First-principles data

(10-10)-oriented hcp Pd surface (P6_3/mmc), t_film = 14.1 Å / DFT-r2SCAN / work function 5.2 eV [observed: Pd (fcc, Fm-3m): work function = 4.97 eV (photoelectric)]
Sn2AsPCl2 (Pm), sheet, 3 layers / SCAN (remark: doubtful) / work function 4.1 eV